formula  space group  system  method  result
SmTiO3  Pnma  (001) surface  learned potential, on a structure that it relaxed and DFT didn't  E_ads(N) from an ML potential on its own relaxed geometry without DFT relaxation -1.34 eV
Cr2O5Ti  C2/c, monoclinic  (10-1) slab  learned potential, on a structure that it relaxed and DFT didn't  E_ads(N) from an ML potential on its own relaxed geometry without DFT relaxation 2.39 eV
Co2CrGe  Fm-3m  (110) surface, slab: large  learned potential, on a structure that it relaxed and DFT didn't  E_ads(N) from an ML potential on its own relaxed geometry without DFT relaxation -1.31 eV; E_ads(O) from an ML potential on its own relaxed geometry without DFT relaxation -1.11 eV; ΔΔE_ads(N − O) with both relaxation and energies from a machine-learning interatomic potential and no DFT relaxation -0.20 eV
HfN3Sm2  Fddd, orthorhombic  (010) slab  learned potential, on a structure that it relaxed and DFT didn't  E_ads(N) from an ML potential on its own relaxed geometry without DFT relaxation 0.20 eV
Al3Ni4Ti  R-3m, rhombohedral  (11-20) slab, slab: large  learned potential, on a structure that it relaxed and DFT didn't  E_ads(N) from an ML potential on its own relaxed geometry without DFT relaxation -0.91 eV